Computed values

CsCuCl₂Br (space group Cmcm, orthorhombic); r²SCAN+D3(BJ)-ATM; net magnetic moment μ 0.20 Bohr magnetons per atom
MnBi (manganese bismuth) (space group P6₃/mmc, hexagonal), (11-20) face, film thickness 4.1 Å; PBEsol; net magnetic moment μ 1.53 Bohr magnetons per atom
Co3Ge2 (space group P-6m2), (11-20) surface, 3.9 Å film; PBE; net magnetic moment μ 0.60 Bohr magnetons per atom
rock salt gadolinium monosulfide; PBEsol (remark: not the ground state); net magnetic moment μ 3.41 Bohr magnetons per atom